When electrons in NaNbN2 (space group R-3m) is calculated with HSE06+SOC, the Seebeck coefficient S at T = 300 K and doping concentration 1e+18 cm⁻³ is -548 μV/K, the Seebeck coefficient S at T = 300 K and doping concentration 1e+19 cm⁻³ is -351 μV/K, the Seebeck coefficient S at T = 300 K and doping concentration 1e+20 cm⁻³ is -168 μV/K and the Seebeck coefficient S at T = 300 K and doping concentration 1e+21 cm⁻³ is -53 μV/K.
We ran r²SCAN+U on Cs2MnF5 (cesium manganese fluoride) (space group P4/mmm) and found that its E above hull is 0.0 meV atom⁻¹ and its crystal density is 3.97 g cm⁻³.
We ran r²SCAN+SOC on electrons as charge carriers in Rb2LiVO4 (rubidium lithium vanadium oxide) (space group Cmc21) (remark: The electrons are so heavy that they may hop rather than move in bands, which the calculation assumes) and found that its peak relaxation-time-normalized power factor at 300 K is 7.3 ×10¹⁰ W/(m K² s), its peak relaxation-time-normalized power factor at 600 K is 7.3 ×10¹⁰ W/(m K² s) and its peak relaxation-time-normalized power factor at 900 K is 6.1 ×10¹⁰ W/(m K² s).
When electrons in Ca3P3N7 (space group P2/c) is calculated with r²SCAN+SOC, the Seebeck coefficient S at T = 600 K and doping concentration 1e+18 cm⁻³ is -681 μV/K, the Seebeck coefficient S at T = 600 K and doping concentration 1e+19 cm⁻³ is -484 μV/K, the Seebeck coefficient S at T = 600 K and doping concentration 1e+20 cm⁻³ is -293 μV/K and the Seebeck coefficient S at T = 600 K and doping concentration 1e+21 cm⁻³ is -134 μV/K.
We ran r²SCAN+SOC on electrons in AgGaSnTe4 (space group I-4) (remark: The undoped crystal's own electrons and holes change the coefficient by 10 μV/K or more up to 10¹⁹ per cm³ at 900 K, and the second set's often at heavier doping and lower temperature too. Those values hang on the gap, and on giving electrons and holes the same relaxation time. r2SCAN usually makes a gap too narrow. HSE06 gives these bands a gap of 0.96 eV) and found that its Seebeck coefficient S at T = 300 K and doping concentration 1e+18 cm⁻³ is -382 μV/K, its Seebeck coefficient S at T = 300 K and doping concentration 1e+19 cm⁻³ is -195 μV/K, its Seebeck coefficient S at T = 300 K and doping concentration 1e+20 cm⁻³ is -68 μV/K and its Seebeck coefficient S at T = 300 K and doping concentration 1e+21 cm⁻³ is -44 μV/K.
We ran r²SCAN+rVV10 on In2(N2H6)F8·2H2O (space group P-1) and found that its N-projected ⟨ωph⟩ is 743 cm-1, its H-projected ⟨ωph⟩ is 1733 cm-1, its In-projected ⟨ωph⟩ is 177 cm-1, its O-projected ⟨ωph⟩ is 458 cm-1 and its F-projected ⟨ωph⟩ is 271 cm-1.
When the Ag 3d5/2 core level of chalcopyrite AgInSe2 (space group I-42d) is calculated with hybrid DFT (HSE06), the core-level-to-VBM binding energy difference is 365.09 eV.
When NdCuSi (space group P63/mmc) is calculated with DFT (r2SCAN), the intrinsic resistivity at 300 K is 46 uOhm cm.
When BaMgO2 (space group P3121) is calculated with hybrid DFT (HSE06), the electronic contribution to the dielectric constant is 3.25, the index of refraction is 1.80, the birefringence is 0.017, the optical reflectivity at photon energies below Eg is 0.082 and the optical polarizability is 6.94 Å³ per formula unit.
When electrons as charge carriers in cubic ruthenium diselenide is calculated with r²SCAN+SOC (remark: The undoped crystal's own electrons and holes change the coefficient by 10 μV/K or more up to 10¹⁸ per cm³ at 600 K and up to 10¹⁹ at 900 K, and the second set's often at heavier doping and lower temperature too. Those values hang on the gap, and on giving electrons and holes the same relaxation time. r2SCAN usually makes a gap too narrow. HSE06 gives these bands a gap of 1.24 eV), the peak relaxation-time-normalized power factor at 300 K is 2.3 ×10¹⁰ W/(m K² s), the peak relaxation-time-normalized power factor at 600 K is 6.2 ×10¹⁰ W/(m K² s) and the peak relaxation-time-normalized power factor at 900 K is 11 ×10¹⁰ W/(m K² s).
When holes in Ag3GeF7 (space group Cm) is calculated with r²SCAN+SOC (remark: The undoped crystal's own electrons and holes change the coefficient by 10 μV/K or more up to 10¹⁹ per cm³ at 900 K, and the second set's often at heavier doping and lower temperature too. Those values hang on the gap, and on giving electrons and holes the same relaxation time. r2SCAN usually makes a gap too narrow. HSE06 gives these bands a gap of 2.51 eV; The holes are so heavy that they may hop rather than move in bands, which the calculation assumes), the Seebeck coefficient S at T = 600 K and doping concentration 1e+18 cm⁻³ is 795 μV/K, the Seebeck coefficient S at T = 600 K and doping concentration 1e+19 cm⁻³ is 597 μV/K, the Seebeck coefficient S at T = 600 K and doping concentration 1e+20 cm⁻³ is 399 μV/K and the Seebeck coefficient S at T = 600 K and doping concentration 1e+21 cm⁻³ is 198 μV/K.
When lithium iron nitride (Li3FeN2) (space group Ibam) (at 600 K) is calculated with DFT (r2SCAN), the phonon thermal conductivity is 5.9 W/(m K), the κ_lat without phonon-isotope scattering is 6.0 W/(m K), the lattice thermal conductivity at a crystallite size of 100 nm is 5.3 W/(m K), the phonon thermal diffusivity Dph is 1.4 mm²/s, the volumetric specific heat at constant volume is 4.14 MJ/(m³ K) and the Cv-weighted anharmonic phonon linewidth as % of frequency is 7.1.
We ran r²SCAN+SOC on hole transport in HgGeS (space group P3m1) (remark: The undoped crystal's own electrons and holes change the coefficient by 10 μV/K or more up to 10¹⁸ per cm³ at 600 K and up to 10¹⁹ at 900 K, and the second set's often at heavier doping and lower temperature too. Those values hang on the gap, and on giving electrons and holes the same relaxation time. r2SCAN usually makes a gap too narrow. HSE06 gives these bands a gap of 0.94 eV) and found that its peak relaxation-time-normalized power factor at 300 K is 22 ×10¹⁰ W/(m K² s), its peak relaxation-time-normalized power factor at 600 K is 64 ×10¹⁰ W/(m K² s) and its peak relaxation-time-normalized power factor at 900 K is 120 ×10¹⁰ W/(m K² s).
We ran DFT (r2SCAN) on sodium trithiophosphate (Na3POS3) (space group Cmc21) and found that its NLO coefficient d_powder is 1.94 pm/V, its d_max for E(2ω) ∥ E(ω) is 2.92 pm/V and its nonlinear optical Miller delta δM is 0.160 pm/V.
We ran DFT (r2SCAN) on SrCaHfTiO6 (space group F-43m) and found that its NLO coefficient d_powder is 0.26 pm/V, its d_max for E(2ω) ∥ E(ω) is 0.36 pm/V, its index of refraction is 2.174 and its nonlinear optical Miller delta δM is 0.005 pm/V.
When magnesium dititanate (MgTi2O5) (space group P21) is calculated with DFT (r2SCAN), the highest thickness-shear piezoelectric coupling K² is 0.4 %, the maximum clamped-film piezoelectric constant e31,f is 0.21 C/m2 and the maximum harvesting FOM (e31,f)²/(ε_0ε_r) is 0.2 GPa.
When zirconium pyrophosphate (ZrP2O7) (space group Pnnm) is calculated with DFT (r2SCAN), the calculated smallest direct gap is 4.90 eV.
We ran HSE06+SOC on electrons as charge carriers in LuSF (space group R-3m) and found that its Seebeck coefficient S at T = 900 K and doping concentration 1e+18 cm⁻³ is -676 μV/K, its Seebeck coefficient S at T = 900 K and doping concentration 1e+19 cm⁻³ is -478 μV/K, its Seebeck coefficient S at T = 900 K and doping concentration 1e+20 cm⁻³ is -283 μV/K and its Seebeck coefficient S at T = 900 K and doping concentration 1e+21 cm⁻³ is -116 μV/K.
We ran r²SCAN+rVV10 on HgCdTe2 (space group Cm) (at 300 K) and found that its wavenumber below which modes carry 50% of the heat in a polycrystal with 100 nm grains is 32 cm-1 and its wavenumber below which modes carry 90% of the heat in a polycrystal with 100 nm grains is 78 cm-1.
We ran r²SCAN+U on Ca2MnTaO6 (calcium manganese tantalum oxide) (space group P21/m) and found that its calculated smallest direct gap is 1.09 eV and its calculated band gap including spin-orbit coupling is 1.04 eV.
When La2GeWO8 (space group I-4) is calculated with DFT (r2SCAN) (remark: signs depend on the cell's orientation), the purely electronic Pockels coefficient r63 is -0.71 pm/V, the purely electronic Pockels coefficient r41 is -0.74 pm/V, the purely electronic Pockels coefficient r13 is -0.06 pm/V and the purely electronic Pockels coefficient r51 is -0.06 pm/V.
We ran r²SCAN+U+rVV10 on Rb2MnBr4 (space group I4/mmm) and found that its V/N is 34 Å³/atom.
When Tl3NbSe4 (thallium niobium selenide) (space group I-43m) is calculated with r²SCAN+rVV10 and r²SCAN, the average ħω_LO is 13 meV.
We ran DFT (r2SCAN) on CrVS3 (chromium vanadium sulfide) (space group P21/m) (at 600 K) and found that its median group velocity of heat-carrying phonons along the direction of lowest thermal conductivity is 2.2 km s⁻¹ and its κ-weighted median phonon lifetime for transport along the least conductive direction is 12 ps.
We ran r²SCAN+SOC on ordered Sn0.8Ge0.2Te (space group I4) (remark: The undoped crystal's own electrons and holes change the coefficient by 10 μV/K or more up to 10¹⁹ per cm³ at 600 K and up to 10²⁰ at 900 K, and the second set's often at heavier doping and lower temperature too. Those values hang on the gap, and on giving electrons and holes the same relaxation time. r2SCAN usually makes a gap too narrow. HSE06 gives these bands a gap of 0.35 eV) and found that its ni at 300 K is 6.2e+16 cm⁻³, its ni at 600 K is 2.6e+18 cm⁻³ and its ni at 900 K is 1.5e+19 cm⁻³.
We ran r²SCAN+SOC on hole transport in PbC12N4H10Cl2 (space group P-1) and found that its peak relaxation-time-normalized power factor at 300 K is 8.8 ×10¹⁰ W/(m K² s), its peak relaxation-time-normalized power factor at 600 K is 8.5 ×10¹⁰ W/(m K² s) and its peak relaxation-time-normalized power factor at 900 K is 7.4 ×10¹⁰ W/(m K² s).
When Rb2PdI2Br4 (space group I4/mmm) is calculated with r²SCAN and r²SCAN+rVV10, the highest polar longitudinal optical phonon frequency is 263 cm-1.
We ran DFT (r2SCAN) on La3Pd4Zn4 intermetallic (space group Immm) and found that its average on-site harmonic force constant for lanthanum is 75 N/m, its average on-site harmonic force constant for palladium is 71 N/m and its average on-site harmonic force constant for zinc is 75 N/m.
When ScGaS3 (scandium gallium sulfide) (space group Pnma) (at 600 K) is calculated with DFT (r2SCAN), the a-axis phonon thermal conductivity κph is 2.5 W/(m K), the b-direction phonon thermal conductivity kph is 7.8 W/(m K) and the phonon thermal conductivity parallel to c is 3.0 W/(m K).
We ran r²SCAN+SOC on hole transport in BaIn2F8 (barium indium fluoride) (space group C2/m) (remark: The holes are so heavy that they may hop rather than move in bands, which the calculation assumes) and found that its Seebeck coefficient S at T = 600 K and doping concentration 1e+18 cm⁻³ is 802 μV/K, its Seebeck coefficient S at T = 600 K and doping concentration 1e+19 cm⁻³ is 603 μV/K, its Seebeck coefficient S at T = 600 K and doping concentration 1e+20 cm⁻³ is 404 μV/K and its Seebeck coefficient S at T = 600 K and doping concentration 1e+21 cm⁻³ is 202 μV/K.
We ran r²SCAN+U on cesium manganate (Cs2MnO4) (space group Pnma) and found that its √⟨u_a²⟩ of Cs at 298 K is 0.146 Å, its square root of the b-axis mean-square displacement of Cs at 298 K is 0.148 Å, its root-mean-square displacement of cesium along the c axis at 298 K is 0.147 Å, its √⟨u_a²⟩ of Mn at 298 K is 0.120 Å, its square root of the b-axis mean-square displacement of Mn at 298 K is 0.122 Å and its root-mean-square displacement of manganese along the c axis at 298 K is 0.120 Å.
When hole transport in NaSr3Be3(BO3)3F4 (space group R3m) is calculated with HSE06+SOC, the Seebeck coefficient S at T = 900 K and doping concentration 1e+18 cm⁻³ is 744 μV/K, the Seebeck coefficient S at T = 900 K and doping concentration 1e+19 cm⁻³ is 546 μV/K, the Seebeck coefficient S at T = 900 K and doping concentration 1e+20 cm⁻³ is 348 μV/K and the Seebeck coefficient S at T = 900 K and doping concentration 1e+21 cm⁻³ is 150 μV/K.